Calculated properties

The band of the antisymmetric Si-H stretch of SiH3 bonded to Ge (4 modes per cell) at the reacting site after the step Si2H6(g) → SiH3* + SiH3* (at the two atoms of one dimer (bare Ge and bare Ge)) on Si(001)-2×1 with all other surface sites capped by H (cell area 2.4 nm²) was studied in r2SCAN+rVV10 (remark: the product may have lower forms), where its harmonic wavenumber of the lowest mode in the band equals 2214 cm-1 and its highest harmonic frequency in the band equals 2221 cm-1.
Within r2SCAN+rVV10, the band of the umbrella of CH3 bonded to N (2 modes per cell) at the reacting site after the step SiMe3(NMe2) → SiMe3* + NMe2* on pristine α-Al2O3(0001) (cell area 1.4 nm²) (remark: such values missed their lab check in r2SCAN+rVV10; the product may have lower forms) is found to have a harmonic wavenumber of the lowest mode in the band of 1424 cm-1 and a highest harmonic frequency in the band of 1455 cm-1.
Within r2SCAN+rVV10, the band of the torsion of OH bonded to Si (the lower in wavenumber of 2 such; 2 modes per cell) at the reacting site after the step O-SiHCl2* + H2O → O-SiHCl(OH)* + HCl (earlier: SiHCl3 binds at O-H and loses Cl as HCl) on a-SiO2 surface at a coverage of 4.1 OH/nm² (cell area 1.5 nm²) (remark: such values missed their lab check in r2SCAN+rVV10; one small patch, and a learned potential made the glass; the product may have lower forms; less sure, as it couples to atoms that were held) is found to have a harmonic wavenumber of the lowest mode in the band of 575 cm-1, a highest harmonic frequency in the band of 594 cm-1, a harmonic frequency ω seen with the IR field perpendicular to the surface plane of 589 cm-1 and a band position (harmonic, electric vector parallel to the surface) of 582 cm-1.
Within r2SCAN+rVV10, the band of the symmetric N-H stretch of weakly hydrogen-bonded NH2 bonded to Si (4 modes per cell) at the reacting site after the step N-H* + MoF6 → N-MoF5* + HF on β-Si3N4(0001) with surface densities of 6.0 nm⁻² for NH2 and 6.0 nm⁻² for NH (cell area 1.5 nm²) (remark: such values missed their lab check in r2SCAN+rVV10; the product may have lower forms) is found to have a harmonic wavenumber of the lowest mode in the band of 3472 cm-1, a highest harmonic frequency in the band of 3542 cm-1, a harmonic frequency ω seen with the IR field perpendicular to the surface plane of 3497 cm-1 and a band position (harmonic, electric vector parallel to the surface) of 3524 cm-1.
Within r2SCAN+rVV10, the band of the antisymmetric deformation of SiH3 bonded to Ge (4 modes per cell) at the reacting site after the step Si2H6(g) → SiH3* + SiH3* (at the two atoms of one dimer (bare Ge and bare Ge)) on otherwise H-covered Ge(001)-2×1 (2.6 nm² cell) (remark: the product may have lower forms) is found to have a harmonic wavenumber of the lowest mode in the band of 935 cm-1 and a highest harmonic frequency in the band of 941 cm-1.
Within r2SCAN+rVV10, the band of the antisymmetric deformation of CH3 bonded to Si (6 modes per cell) at the reacting site after the step SiMe3(NMe2) → SiMe3* + NMe2* on bare monoclinic HfO2(-111) (1.3 nm² cell) (remark: such values missed their lab check in r2SCAN+rVV10; the product may have lower forms) is found to have a harmonic wavenumber of the lowest mode in the band of 1426 cm-1, a highest harmonic frequency in the band of 1452 cm-1, a harmonic frequency ω seen with the IR field perpendicular to the surface plane of 1447 cm-1 and a band position (harmonic, electric vector parallel to the surface) of 1435 cm-1.
Within r2SCAN+rVV10, the band of the O-H stretch of weakly hydrogen-bonded OH bonded to Ga (5 modes per cell) on GaN(0001) with a full mixed monolayer on the first-layer Ga atoms (75% OH, 25% H2O) (cell area 1.0 nm²) (remark: the slab has an unscreened polarization field) is found to have a harmonic wavenumber of the lowest mode in the band of 3648 cm-1, a highest harmonic frequency in the band of 3689 cm-1, a harmonic frequency ω seen with the IR field perpendicular to the surface plane of 3676 cm-1 and a band position (harmonic, electric vector parallel to the surface) of 3668 cm-1.
The band of the bend of OH bonded to three In (the higher in wavenumber of 2 such; 3 modes per cell) at the reacting site before the step O-H* + HfCl4 → O-HfCl3* + HCl on hydroxylated (111) surface of bixbyite In2O3 with a bridging OH density of 3.4 nm⁻² (cell area 1.8 nm²) was studied in r2SCAN+rVV10 (remark: such values missed their lab check in r2SCAN+rVV10), where its harmonic wavenumber of the lowest mode in the band equals 641 cm-1 and its highest harmonic frequency in the band equals 669 cm-1.
Within r2SCAN+rVV10, the band of the symmetric Zn-F stretch of F bonded to three Zn (mixed with the motion of the slab's own bonds; 6 modes per cell) on fluorinated wurtzite ZnO(0001), with 5.6 bridging F per nm² (1.1 nm² cell) (remark: such values missed their lab check in r2SCAN+rVV10; the slab has an unscreened polarization field; less sure, as it couples to atoms that were held) is found to have a harmonic wavenumber of the lowest mode in the band of 332 cm-1 and a highest harmonic frequency in the band of 365 cm-1.